Q: What does DFT-r2SCAN give for VO2 (vanadium dioxide) [No. 61]?
A: The on-site magnetic moment m_V is 0.81 μ_B.

Q: What does DFT-r2SCAN give for Zr2Ru3Sb2(01-12) surface [No. 160] (2 Sb termination above 2 Ru)?
A: The electron work function is 4.78 eV.